Q: What does HSE06 give for a Ga-on-Au substitution in BaAu4Bi in F-43m (substitution level 1/16)?
A: The substitution energy is 0.1 eV.

Q: What does PBEsol give for a Li-on-Mg substitution in MgNi2Cu3 in P6/mmm (substitution level 1/6)?
A: The substitution energy is 0.9 eV.

Q: What does mBEEF give for Zr substituting for Hf in Ti3HfCN3 in Pm-3m (1 in 4) (remark: doubtful: it includes the strain energy of another functional's geometry)?
A: The substitution energy is 0.2 eV.

Task: estimate the rev-vdW-DF2 result for a Ni-on-In substitution in CuAl2-type AgIn2 (substitution level 1/16) (remark: doubtful: it includes the strain energy of another functional's geometry).
Answer: substitution energy 0.7 eV

Q: What does PBEsol give for an Al-on-Ir substitution in Ba2IrO4 in I4/mmm (substitution level 1/5)?
A: The substitution energy is -6.2 eV.

Task: estimate the HSE06 result for a Nb-on-W substitution in calcium wolframate in C2/c (substitution level 1/4) (remark: doubtful: it includes the strain energy of another functional's geometry).
Answer: substitution energy 1.1 eV

Q: What does rev-vdW-DF2 give for a Se-on-S substitution (site 7 of 10) in HfZr3NbS10 in P3m1 (substitution level 1/30)?
A: The substitution energy is 0.6 eV.

Task: estimate the MACE-MPA-0 (machine-learned potential) result for Ga substituting for Al (next to 9 Al and 3 Ni) in NiAl in P-3m1 (1 in 27).
Answer: substitution energy 0.4 eV